RPBE run on Co (cobalt) (P6_3/mmc), under [2-1-10] uniaxial tensile stress finished: tensile stress (true) at 8.1% extension = 8.75 GPa, tensile stress (true) at 8.8% extension = 8.50 GPa, tensile stress (true) at 10% extension = 7.79 GPa
DFT-PBEsol run on ZnO (P63mc), wurtzite structure, in uniaxial strain normal to (10-10), lateral lattice held finished: tensile stress (true) at 1.2% extension = 2.35 GPa, tensile stress (true) at 3% extension = 5.93 GPa, tensile stress (true) at 6% extension = 11.5 GPa, tensile stress (true) at 9% extension = 16.6 GPa, tensile stress (true) at 12% extension = 21.0 GPa, tensile stress (true) at 15% extension = 24.1 GPa